We ran SCAN on Pb substituting for Ga (next to 1 As and 3 P) in Ga6P2As3Sb (Pm) (1 in 12) (remark: doubtful: it includes the strain energy of another functional's geometry) and found that its substitutional energy is 1.68 eV.

We ran N12 on the (001) surface of TaNb2W8 (C2/m) (20.6 Å film) and found that its density of states within about 0.2 eV of the Fermi energy is 0.630 states/eV per atom.

When a Ba₄SnP(101) slab (P4/mmm) (4.6 Å thick film) is calculated with r2SCAN, the specific surface energy is 0.37 J m⁻².

We ran HSE06 on neutral antisite Mg on the Cu sublattice (Mg_Cu) (site 2 of 2) in MgCu₆Al (P6̄m2) (supercell of 24 atoms) and found that its density of states within about 0.4 eV of the Fermi energy is 0.248 states/eV per atom.